DFT results

MgZnGeO₄ (Imma, orthorhombic) by LDA → calculated widest gap near the Fermi level 1.685 eV, calculated gap between filled and empty levels 1.685 eV
normal spinel Mg₂SnO₄, substitutional In impurity at the Sn site (In_Sn), substitution level 1/4 by r2SCANh → calculated widest gap near the Fermi level 2.890 eV, calculated gap between filled and empty levels 0.000 eV, net spin moment of the cell 1 μB, largest spin moment on one atom 0.195 μB